First-principles data

| compound | case | functional | remark | result |
|---|---|---|---|---|
| near-interface N vacancy in SiO₂/Si₃N₄ | 3.1 Å deep in the a-Si₃N₄ layer measured from interface 1, bonded to 3 Si | TASK | one site in one model; the glass itself may hold the carrier; not converged with the cell's size; the same calculation in HSE06 missed its lab check | transition level above valence band of amorphous Si3N4 (-3/-4) 3.86 eV |
| gas-phase dissociation ZnCl2(SMe2)⁻ → ZnCl(SMe2) + Cl⁻ | - | ωB97M-V//ωB97X-D3(BJ) | not checked against measurements | dissociation energy at 0 K 1.65 eV |